At the r2SCAN level, NbZrN₂ (101̄2) in P6₃/mmc, hexagonal shows a work function of 3.50 eV.
According to r2SCAN, Pd₉Ti₂Tm (001) in P4/mmm, tetragonal has an adsorption energy of H by r2SCAN of -0.72 eV.